DFT results

Within LDA, a single layer of NbOI2-type NbOCl2 (εxx = εyy = -1%, geometry optimized from a polar structure) (remark: not checked against measurements; it has no polar well) is found to have a lattice constant along the M–O chain axis of 3.783 Å, a lattice constant along the halide-bridged axis of 6.525 Å, a geometric thickness (between the outermost planes of atomic centers) of 3.86 Å, a dimerization amplitude Δd, long minus short M–M distance across the halogen bridges of 0.745 Å, a 2D stress along the metal-oxygen chain axis, positive if tensile of -1.73 N/m and a 2D stress along the halogen-bridged axis, positive if tensile of -0.68 N/m.

an NbOI2-type monolayer of NbOBr2 (at +2% strain along the metal-oxygen chain axis with the other axis held, relaxed from a polar start) was studied in LDA (remark: not checked against measurements), where its lattice constant along the M–O chain axis equals 3.890 Å, its lattice constant along the halide-bridged axis equals 6.903 Å, its geometric thickness (between the outermost planes of atomic centers) equals 4.14 Å, its dimerization amplitude Δd, long minus short M–M distance across the halogen bridges equals 0.945 Å, its 2D in-plane polarisation equals 148 pC/m and its cation effective charge over the full polar displacement equals 9.9 e.